DFT results

- low quartz (silica), substitutional copper impurity at the silicon site (Cu_Si), charge -2, spin 1/2, about C2 symmetry, nucleus: Cu with 4 O at 1.87 to 1.93 Å, part of the defect and with the most spin: r2SCAN on HSE06 geometries (remark: not checked against measurements) ⁶³Cu quadrupole coupling constant CQ 114 MHz
- a-InGaZnO4, O atom (bonded to 1 In, 1 Ga and 2 Zn; 2.80 Å from the defect) at an O vacancy holding one H (charge -1; as H on metal; the missing O was bonded to 2 In and 1 Zn; nearest metals In at 2.0 Å, In at 2.1 Å, Zn at 2.4 Å, Ga at 2.8 Å and Ga at 2.9 Å): LAK on r2SCAN geometries (remark: such values missed their lab check; a learned potential made the glass; metals trap two of the electrons, and in HSE06 such forms are almost never as stable as charge +1) ¹⁷O QCC (C_Q) 2.53 MHz